Computed values

ScInAl₂O₆ [R3], (0001) biaxial strain, ε = -1% by DFT (PBEsol) => a-axis lattice constant 5.059 Å, c-axis length 13.36 Å, ρ_calc 5.212 g cm⁻³, nearest-neighbor distance averaged over all atoms 1.914 Å, shortest O nearest-neighbour distance 1.872 Å, first-shell O bond distance (max.) 2.275 Å
GeSb₂Se₂Te₂ [Imm2], under 1 GPa by r2SCAN meta-GGA => a-axis lattice constant 5.764 Å, lattice parameter b 5.988 Å, c-axis length 11.89 Å, ρ_calc 5.900 g cm⁻³, nearest-neighbor distance averaged over all atoms 2.688 Å, shortest Se nearest-neighbour distance 2.419 Å